Within r2SCAN+SOC, the (110) face of BaGeP$_{2}$ (I$\bar{4}$2d, No. 122) (5.1 Å thick) is found to have an E$_{vac}$ − E$_{VBM}$ of 4.27 eV.
Within HSE06, Se on the Bi site in rhombohedral BiAlO$_{3}$ (R3c, No. 161) (1 of 8 replaced) (remark: doubtful: it includes the strain energy of another functional's geometry) is found to have an energy of substitution of 4.31 eV.